DFT results

amorphous In-Ga mixed oxide with a molar In-to-Ga ratio of 1:5, Ga atom (bonded to 4 O; 3.88 Å from the defect) at an O vacancy holding two H (charge +2; as one H on metal and a hydroxyl; the missing O was bonded to 3 Ga; nearest metals Ga at 1.9 Å, Ga at 1.9 Å, Ga at 3.1 Å, Ga at 3.8 Å and Ga at 3.9 Å)
functional: r2SCAN
remark: not checked against measurements; a learned potential made the glass; without the cell's charged background, about 0.2 eV higher per unit of positive charge; with the core hole its sign may differ
initial-state Ga 1s core-level binding energy shift relative to the Ga average in the defect-free film: 0.54 eV
initial-state ΔBE(Ga 1s) vs. the same atom without the defect: 0.10 eV